Computed values

With PBEsol, we obtain for a single Ti adatom at a type-A step edge (square microfacet) of Al(111) (remark: the adatom is metastable, as it's lower once it enters or rearranges the surface) a ΔE(terrace → step foot) of -1.253 eV.
Calculations on B on Mg's site next to N on O's site in MgO (Fm-3m) (charge 0, atom: Mg with 5 O at 2.02 to 2.17 Å, 1 N at 2.12 Å and 1 B at 2.35 Å, 2.1 Å from the defect) with PBEsol ΔSCF on r2SCAN geometries (remark: such values missed their lab check, which had only other elements; the frozen core may make Mg's shifts 10 to 20% too large) yield a Mg 2p core-level shift (CLS) referenced to the ideal bulk crystal of -0.06 eV.
With RPBE, we obtain for a dangling bond of N3≡Ga• type near the GaN(0001)/HfO2 interface (0.7 Å into the GaN from interface 1, the Ga face, (0001), of GaN against HfO2, total charge 0, reaction: Ga• + H2O → Ga-OH + H) (remark: one path at one site in one model; the released atom ends up bonded, not free; a doubtful saddle; no saddle lies above both ends; not checked against measurements) a transition-state energy relative to the isolated neutral dangling bond and gas-phase H2O of 1.16 eV.
With r2SCAN ΔSCF, we obtain for the nearest metal to an H on metal at an O vacancy holding two H (charge +2) in a-In–Ga–Zn–O with cation ratio In:Ga:Zn = 3:1:2 (remark: not checked against measurements; a learned potential made the glass; without the cell's charged background, about 0.2 eV higher per unit of positive charge; some sites include a lasting rearrangement of the glass) an In 3d XPS binding-energy shift from the element's average in the defect-free film (mean over 4 In-occupied sites) of 0.26 eV, an In 3d BE shift vs. the defect-free film's In mean (lowest of 4 In sites) of -0.09 eV and an In 3d core-level binding energy shift relative to the In average in the defect-free film (maximum over 4 sites where the atom is In) of 0.50 eV.